monoclinic Ta2PdSe2S4 (space group C2/m, monoclinic) by r2SCAN+rVV10 → Re(ε) at 633 nm 12, imaginary dielectric function ε_2(633 nm) 5.7
monoclinic Zr8Co2C (space group C2/m, monoclinic) by r2SCAN → magnetization M 0.00 μB/atom